Computed values

Task: estimate the LAK on r2SCAN geometries result for an O atom (bonded to 2 In and 1 Zn; 3.32 Å from the defect) at an O vacancy holding one H (charge -1; as H on metal; the missing O was bonded to 4 In; nearest metals In at 1.9 Å, In at 2.0 Å, In at 2.5 Å, In at 2.7 Å and Ga at 3.6 Å) in amorphous InGaZnO4 of low density (5.53 g/cm³) (remark: such values missed their lab check; a learned potential made the glass; metals trap two of the electrons, and in HSE06 such forms are almost never as stable as charge +1; includes a lasting rearrangement of the glass).
Answer: ¹⁷O quadrupole coupling constant (C_Q) 4.29 MHz

Task: estimate the ωB97M-V//ωB97X-D3(BJ) result for gaseous AlMe2(py) (name: dimethyl(pyridine)aluminium) (remark: not checked against measurements; a ground state's spin is unsure; spin-contaminated).
Answer: electron affinity (adiabatic) 0.23 eV